Relaxed structures from a DFT study of a free-standing 0.81 nm diameter [100] nanowire of Ni2Si (Pnma); 24 atoms per repeat

They can include metastable forms, forms that only their symmetry keeps from distorting, and reference structures, such as a clean host or a free molecule. Many lattices were held, and may come from another functional.

A wire (16 Ni and 8 Si atoms), relaxed in PBEsol:
24
Lattice="4.9354 0 0 0 18.5 0 0 -9.25 16.0215" pbc="T F F"
Ni 1.011 3.967 4.595
Si 3.521 3.995 4.766
Ni 2.29 5.836 5.53
Ni 4.78 5.813 5.764
Ni 2.257 2.352 5.961
Ni 4.709 2.355 5.978
Si 0.949 7.615 6.697
Si 1.024 4.01 6.831
Ni 3.417 7.571 6.855
Ni 3.413 4.22 7.059
Si 3.506 2.082 7.95
Ni 1.687 5.839 7.87
Ni 1.065 2.003 8.068
Si 3.997 5.966 8.246
Ni 0.147 4.152 8.939
Ni 0.279 7.643 8.927
Ni 2.725 7.543 9.25
Ni 2.596 4.044 9.311
Ni 4.281 2.173 10.073
Si 1.753 2.131 10.23
Si 1.377 5.989 10.197
Ni 4.015 5.871 10.54
Ni 0.93 4.004 11.23
Si 3.496 3.827 11.391

A wire (16 Ni and 8 Si atoms), relaxed in r2SCAN:
24
Lattice="4.9354 0 0 0 18.5 0 0 -9.25 16.0215" pbc="T F F"
Ni 1.001 3.966 4.583
Si 3.515 3.992 4.758
Ni 2.282 5.829 5.521
Ni 4.773 5.811 5.753
Ni 2.263 2.356 5.957
Ni 4.713 2.355 5.978
Si 0.928 7.615 6.693
Si 1.028 4.012 6.827
Ni 3.407 7.564 6.854
Ni 3.422 4.221 7.059
Ni 1.688 5.847 7.867
Si 3.516 2.078 7.952
Ni 1.08 2.005 8.067
Si 3.998 5.969 8.259
Ni 0.16 4.155 8.944
Ni 0.265 7.661 8.922
Ni 2.606 4.056 9.314
Ni 2.714 7.543 9.265
Ni 4.299 2.161 10.072
Si 1.775 2.143 10.226
Si 1.337 5.998 10.19
Ni 3.991 5.857 10.558
Ni 0.951 4.008 11.245
Si 3.512 3.798 11.393
